Computed values

With DFT-PBEsol, we obtain for PtNi3GeSi3 in Pm, No. 6 (uniaxial ε_[100] = +3%, ε⊥ = 0) an electronic density of states near the Fermi level (within about 0.2 eV) of 0.314 states/eV per atom, an energy difference ΔE with respect to the unstrained lattice of 8.994 meV atom⁻¹ and a uniaxial stress (+ tensile, − compressive) of 7.093 GPa.